Calculated properties

RhRuTe2TmZr (space group R3m) | r2SCAN+rVV10 | modulus of rigidity: 60 GPa | Young's modulus: 156 GPa
AlAuMgS3 (space group R3m) | HSEsol | net magnetization: 0.00 μ_B/atom